Computed values

- indium gallium oxide (amorphous, 1 In per 5 Ga), O atom (bonded to 4 Ga at 1.87 to 2.18 Å), defect-free, quenched sample 8: r2SCAN (remark: such values missed their lab check; a learned potential made the glass) ¹⁷O QCC (C_Q) -2.59 MHz, asymmetry parameter η of the electric field gradient tensor 0.66
- indium gallium oxide (amorphous, 2 In per 1 Ga), O atom (bonded to 1 In and 2 Ga at 1.83 to 2.19 Å), defect-free, quenched sample 3: HSE06 on r²SCAN geometries (remark: such values missed their lab check; a learned potential made the glass) ¹⁷O QCC (C_Q) 6.43 MHz
- amorphous In-Ga oxide (In:Ga = 1:1), O atom (bonded to 1 In and 2 Ga; 3.92 Å from the defect) at interstitial H (charge -1; as a hydroxyl; nearest metals Ga at 2.3 Å, Ga at 2.5 Å, In at 2.6 Å, Ga at 2.6 Å and In at 2.9 Å): LAK on r²SCAN geometries (remark: such values missed their lab check; a learned potential made the glass; metals trap two of the electrons, and in HSE06 such forms are almost never as stable as charge +1; includes a lasting rearrangement of the glass) ¹⁷O QCC (C_Q) 2.78 MHz
- amorphous In-Zn oxide (In:Zn = 2:1), O atom (neighbours In at 2.04 Å (which has 4 O), In at 2.11 Å (5 O), In at 2.30 Å (5 O), In at 2.35 Å (6 O); 2.62 Å from the defect) at an O vacancy holding one H (charge +1; as H on metal; the missing O was bonded to 3 In and 1 Zn; nearest metals In at 1.9 Å, In at 2.3 Å, In at 2.3 Å, Zn at 2.7 Å and In at 3.3 Å): r2SCAN (remark: such values missed their lab check; a learned potential made the glass) ¹⁷O QCC (C_Q) -1.80 MHz, asymmetry parameter η of the electric field gradient tensor 0.71
- gallium zinc oxide (amorphous, 2 Ga per 1 Zn), O atom (bonded to 3 Ga; 3.85 Å from the defect) at an O vacancy (charge 0; the missing O was bonded to 2 Ga and 1 Zn; nearest metals Ga at 1.5 Å, Ga at 1.7 Å, Zn at 2.6 Å, Zn at 3.2 Å and Ga at 3.6 Å): LAK on r²SCAN geometries (remark: such values missed their lab check; a learned potential made the glass) ¹⁷O QCC (C_Q) 4.95 MHz
- amorphous In-Ga-Zn oxide (In:Ga:Zn = 3:1:1), O atom (bonded to 1 In, 2 Ga and 1 Zn; 3.35 Å from the defect) at an O vacancy (charge +2; the missing O was bonded to 1 In, 1 Ga and 1 Zn; nearest metals In at 2.1 Å, Ga at 2.1 Å, Zn at 2.4 Å, In at 3.2 Å and Ga at 3.3 Å): HSE06 on r²SCAN geometries (remark: such values missed their lab check; a learned potential made the glass; the sign means little, as η is near 1) ¹⁷O QCC (C_Q) 1.97 MHz
- amorphous In-Zn oxide (In:Zn = 1:5), O atom (bonded to 1 In and 3 Zn; 3.80 Å from the defect) at an O vacancy (charge 0; the missing O was bonded to 2 In and 2 Zn; nearest metals In at 1.7 Å, Zn at 1.9 Å, Zn at 2.1 Å, In at 2.9 Å and Zn at 3.2 Å): r2SCAN (remark: such values missed their lab check; a learned potential made the glass; it may ionize in a larger cell) ¹⁷O QCC (C_Q) 2.62 MHz, asymmetry parameter η of the electric field gradient tensor 0.75
- gallium zinc oxide (amorphous, 1 Ga per 2 Zn), O atom (neighbours Zn at 1.93 Å (which has 4 O), Zn at 1.98 Å (4 O), Zn at 2.05 Å (5 O), Zn at 2.15 Å (4 O); 2.5 Å from the defect) at interstitial H (charge -1; as H on metal; nearest metals Zn at 1.6 Å, Zn at 1.7 Å, Zn at 2.0 Å, Zn at 2.7 Å and Zn at 3.4 Å): HSE06 on r²SCAN geometries (remark: such values missed their lab check; a learned potential made the glass; usually not the lowest form at this charge) ¹⁷O QCC (C_Q) -3.16 MHz, asymmetry parameter η of the electric field gradient tensor 0.83
- gallium zinc oxide (amorphous, 5 Ga per 1 Zn), O atom (bonded to 3 Ga; 2.79 Å from the defect) (the higher in coupling of 2 such) at an O vacancy holding one H (charge +1; as H on metal; the missing O was bonded to 3 Ga; nearest metals Ga at 1.7 Å, Ga at 2.3 Å, Ga at 2.5 Å, Ga at 2.9 Å and Ga at 3.3 Å): r2SCAN (remark: such values missed their lab check; a learned potential made the glass) ¹⁷O QCC (C_Q) 6.13 MHz, asymmetry parameter η of the electric field gradient tensor 0.43
- amorphous Ga-Zn oxide (Ga:Zn = 1:1), O atom (bonded to 2 Ga and 2 Zn; 3.82 Å from the defect) at interstitial H (charge +1; as a hydroxyl; nearest metals Ga at 2.4 Å, Zn at 2.6 Å, Ga at 2.7 Å, Zn at 2.9 Å and Ga at 3.1 Å): r2SCAN (remark: such values missed their lab check; a learned potential made the glass) ¹⁷O QCC (C_Q) 2.60 MHz, asymmetry parameter η of the electric field gradient tensor 0.30
- amorphous InGaZnO_x (In/Ga/Zn molar ratio 2/1/1), O atom (bonded to 2 In, 1 Ga and 1 Zn; 2.84 Å from the defect) at an O vacancy holding one H (charge +1; as H on metal; the missing O was bonded to 1 In, 2 Ga and 1 Zn; nearest metals Ga at 1.8 Å, Zn at 1.8 Å, In at 2.2 Å, Ga at 2.9 Å and In at 3.7 Å): HSE06 on r²SCAN geometries (remark: such values missed their lab check; a learned potential made the glass) ¹⁷O QCC (C_Q) 2.27 MHz
- indium gallium oxide (amorphous, 1 In per 2 Ga), O atom (bonded to 2 In and 1 Ga; 2.46 Å from the defect) at interstitial H (charge -1; as H on metal; nearest metals In at 1.8 Å, Ga at 1.9 Å, Ga at 2.6 Å, In at 2.7 Å and Ga at 3.2 Å): LAK on r²SCAN geometries (remark: such values missed their lab check; a learned potential made the glass; usually not the lowest form at this charge) ¹⁷O QCC (C_Q) 4.05 MHz
- amorphous InGaZnO_x (In/Ga/Zn molar ratio 1/2/1), O atom (bonded to 2 Ga and 2 Zn; 2.50 Å from the defect) at an O vacancy (charge 0; the missing O was bonded to 2 Ga and 1 Zn; nearest metals Zn at 1.6 Å, Ga at 1.7 Å, Ga at 2.3 Å, Ga at 2.8 Å and Zn at 3.7 Å): r2SCAN (remark: such values missed their lab check; a learned potential made the glass) ¹⁷O QCC (C_Q) -4.38 MHz, asymmetry parameter η of the electric field gradient tensor 0.68
- indium zinc oxide (amorphous, 1 In per 3 Zn), O atom (bonded to 4 Zn at 1.95 to 2.30 Å), defect-free, quenched sample 6: r2SCAN (remark: such values missed their lab check; a learned potential made the glass) ¹⁷O QCC (C_Q) 2.08 MHz, asymmetry parameter η of the electric field gradient tensor 0.42
- indium zinc oxide (amorphous, 5 In per 1 Zn), O atom (bonded to 3 In at 2.09 to 2.15 Å), defect-free, quenched sample 4: r2SCAN (remark: such values missed their lab check; a learned potential made the glass) ¹⁷O QCC (C_Q) 5.36 MHz, asymmetry parameter η of the electric field gradient tensor 0.67
- amorphous In-Ga-Zn oxide (In:Ga:Zn = 3:2:1), O atom (bonded to 2 In and 1 Ga at 1.86 to 2.16 Å), defect-free, quenched sample 3: r2SCAN (remark: such values missed their lab check; a learned potential made the glass) ¹⁷O QCC (C_Q) 4.94 MHz, asymmetry parameter η of the electric field gradient tensor 0.85
- amorphous In-Ga-Zn oxide (In:Ga:Zn = 1:1:4), O atom (bonded to 4 Zn; 2.86 Å from the defect) at an O vacancy holding one H (charge -1; as H on metal; the missing O was bonded to 1 In and 2 Zn; nearest metals Zn at 1.6 Å, Zn at 1.8 Å, In at 1.8 Å, Zn at 2.8 Å and In at 2.9 Å): LAK on r²SCAN geometries (remark: such values missed their lab check; a learned potential made the glass; metals trap two of the electrons, and in HSE06 such forms are almost never as stable as charge +1) ¹⁷O QCC (C_Q) -2.85 MHz
- amorphous InGaZnO_x (In/Ga/Zn molar ratio 2/3/1), O atom (bonded to 3 In and 1 Ga; 2.96 Å from the defect) at an O vacancy (charge +2; the missing O was bonded to 2 In and 2 Ga; nearest metals Ga at 2.4 Å, In at 2.5 Å, Ga at 2.6 Å, In at 2.9 Å and In at 3.6 Å): r2SCAN (remark: such values missed their lab check; a learned potential made the glass) ¹⁷O QCC (C_Q) 3.33 MHz, asymmetry parameter η of the electric field gradient tensor 0.52
- amorphous In-Ga-Zn oxide (In:Ga:Zn = 3:1:2), O atom (bonded to 2 In and 2 Zn; 3.24 Å from the defect) at interstitial H (charge +1; as a hydroxyl; nearest metals Zn at 2.3 Å, Zn at 2.5 Å, Zn at 2.8 Å, Ga at 3.1 Å and Zn at 3.1 Å): HSE06 on r²SCAN geometries (remark: such values missed their lab check; a learned potential made the glass; the sign means little, as η is near 1) ¹⁷O QCC (C_Q) -1.81 MHz
- indium zinc oxide (amorphous, 1 In per 2 Zn), O atom (bonded to 3 In and 1 Zn; 3.21 Å from the defect) at an O vacancy with two H 4.1 and 4.2 Å away (charge 0; as two H on metals; the missing O was bonded to 4 In; the metals nearest to the vacant site are In at 2.3 Å, In at 2.6 Å, In at 2.6 Å, In at 2.8 Å and Zn at 3.0 Å): HSE06 on r²SCAN geometries (remark: such values missed their lab check; a learned potential made the glass) ¹⁷O QCC (C_Q) 2.64 MHz
- amorphous Ga2O3 (a-Ga2O3), O atom (bonded to 3 Ga; 1.94 Å from the defect) at an O vacancy (charge 0; the missing O was bonded to 3 Ga; nearest metals Ga at 2.1 Å, Ga at 2.1 Å, Ga at 2.3 Å, Ga at 3.0 Å and Ga at 3.2 Å): HSE06 on r²SCAN geometries (remark: such values missed their lab check; a learned potential made the glass) ¹⁷O QCC (C_Q) 5.93 MHz
- amorphous InGaZnO_x (In/Ga/Zn molar ratio 1/3/2), O atom (bonded to 3 Ga; to 1 In and 2 Ga without the defect; 2.54 Å from the defect) at interstitial H (charge -1; as H on metal; nearest metals Ga at 1.8 Å, In at 1.9 Å, Ga at 3.1 Å, Ga at 3.3 Å and Ga at 3.3 Å): LAK on r²SCAN geometries (remark: such values missed their lab check; a learned potential made the glass; usually not the lowest form at this charge; includes a lasting rearrangement of the glass) ¹⁷O QCC (C_Q) 3.24 MHz
- gallium zinc oxide (amorphous, 1 Ga per 5 Zn), O atom (bonded to 4 Zn; 3.49 Å from the defect) at an O vacancy (charge +2; the missing O was bonded to 4 Zn; nearest metals Zn at 2.1 Å, Zn at 2.4 Å, Zn at 2.6 Å, Zn at 3.0 Å and Ga at 3.2 Å): HSE06 on r²SCAN geometries (remark: such values missed their lab check; a learned potential made the glass; includes a lasting rearrangement of the glass) ¹⁷O QCC (C_Q) 3.14 MHz
- amorphous In-Ga-Zn oxide (In:Ga:Zn = 1:1:2), O atom (bonded to 2 In and 2 Zn; 3.38 Å from the defect) at interstitial H (charge +1; as a hydroxyl; nearest metals Ga at 2.5 Å, In at 2.7 Å, Zn at 2.7 Å, Zn at 2.7 Å and Zn at 2.9 Å): HSE06 on r²SCAN geometries (remark: such values missed their lab check; a learned potential made the glass) ¹⁷O QCC (C_Q) 2.57 MHz
- amorphous InGaZnO_x (In/Ga/Zn molar ratio 5/1/3), O atom (bonded to 3 In and 1 Zn; 3.68 Å from the defect) at an O vacancy holding one H (charge -1; as H on metal; the missing O was bonded to 3 In and 1 Zn; nearest metals In at 2.0 Å, In at 2.0 Å, Zn at 2.3 Å, In at 2.5 Å and In at 3.7 Å): LAK on r²SCAN geometries (remark: such values missed their lab check; a learned potential made the glass; it may ionize in a larger cell; metals trap two of the electrons, and in HSE06 such forms are almost never as stable as charge +1) ¹⁷O QCC (C_Q) 1.40 MHz
- amorphous InGaZnO_x (In/Ga/Zn molar ratio 1/3/6), O atom (bonded to 2 Ga and 1 Zn; to 2 Ga and 2 Zn without the defect; 3.75 Å from the defect) at an O vacancy (charge +2; the missing O was bonded to 1 Ga and 3 Zn; nearest metals Zn at 2.2 Å, Ga at 2.3 Å, Zn at 2.5 Å, Zn at 2.6 Å and Ga at 3.1 Å): r2SCAN (remark: such values missed their lab check; a learned potential made the glass; includes a lasting rearrangement of the glass) ¹⁷O QCC (C_Q) 3.99 MHz, asymmetry parameter η of the electric field gradient tensor 0.55
- amorphous In-Ga-Zn oxide (In:Ga:Zn = 1:4:1), O atom (bonded to 1 In and 2 Ga; 3.00 Å from the defect) at interstitial H (charge -1; as a hydroxyl; nearest metals Ga at 2.4 Å, Ga at 2.5 Å, Ga at 2.6 Å, Ga at 3.0 Å and In at 3.1 Å): HSE06 on r²SCAN geometries (remark: such values missed their lab check; a learned potential made the glass; metals trap two of the electrons, and in HSE06 such forms are almost never as stable as charge +1) ¹⁷O QCC (C_Q) 5.46 MHz
- amorphous In-Ga-Zn oxide (In:Ga:Zn = 10:1:1), O atom (bonded to 2 In and 1 Zn; 2.89 Å from the defect) at an O vacancy with one H 2.6 Å away (charge -1; as H on metal; the missing O was bonded to 3 In; the metals nearest to the vacant site are In at 1.9 Å, In at 2.2 Å, In at 2.3 Å, In at 2.9 Å and Zn at 3.2 Å): HSE06 on r²SCAN geometries (remark: such values missed their lab check; a learned potential made the glass; it may ionize in a larger cell; metals trap two of the electrons, and in HSE06 such forms are almost never as stable as charge +1) ¹⁷O QCC (C_Q) 5.08 MHz
- amorphous InGaZnO_x (In/Ga/Zn molar ratio 2/1/3), O atom (bonded to 1 In, 1 Ga and 2 Zn; to 1 In, 1 Ga and 3 Zn without the defect; 3.12 Å from the defect) at an O vacancy holding two H (charge +2; as one H on metal and a hydroxyl; the missing O was bonded to 2 In and 2 Zn; nearest metals In at 2.1 Å, In at 2.2 Å, Zn at 2.6 Å, Zn at 3.1 Å and Zn at 3.2 Å): r2SCAN (remark: such values missed their lab check; a learned potential made the glass) ¹⁷O QCC (C_Q) 0.64 MHz, asymmetry parameter η of the electric field gradient tensor 0.77
- amorphous InGaZnO_x (In/Ga/Zn molar ratio 5/1/6), O atom (bonded to 1 In and 3 Zn; 2.79 Å from the defect) at interstitial H (charge -1; as H on metal; nearest metals Zn at 1.6 Å, Zn at 1.7 Å, In at 3.1 Å, In at 3.4 Å and Zn at 3.4 Å): LAK on r²SCAN geometries (remark: such values missed their lab check; a learned potential made the glass; usually not the lowest form at this charge; includes a lasting rearrangement of the glass) ¹⁷O QCC (C_Q) 3.71 MHz
- indium zinc oxide (amorphous, 1 In per 1 Zn), O atom (bonded to 4 In; 3.73 Å from the defect) at interstitial H (charge -1; as a hydroxyl; nearest metals Zn at 2.6 Å, Zn at 2.6 Å, In at 2.7 Å, In at 2.7 Å and Zn at 3.0 Å): r2SCAN (remark: such values missed their lab check; a learned potential made the glass; it may ionize in a larger cell; metals trap two of the electrons, and in HSE06 such forms are almost never as stable as charge +1; includes a lasting rearrangement of the glass) ¹⁷O QCC (C_Q) 1.15 MHz, asymmetry parameter η of the electric field gradient tensor 0.67
- amorphous InGaZnO_x (In/Ga/Zn molar ratio 4/1/1), O atom (bonded to 4 In; to 3 In without the defect; 3.37 Å from the defect) at interstitial H (charge -1; as a hydroxyl; nearest metals In at 2.5 Å, In at 2.7 Å, In at 2.8 Å, In at 3.2 Å and In at 3.3 Å): LAK on r²SCAN geometries (remark: such values missed their lab check; a learned potential made the glass; metals trap two of the electrons, and in HSE06 such forms are almost never as stable as charge +1; includes a lasting rearrangement of the glass; the sign means little, as η is near 1) ¹⁷O QCC (C_Q) 2.10 MHz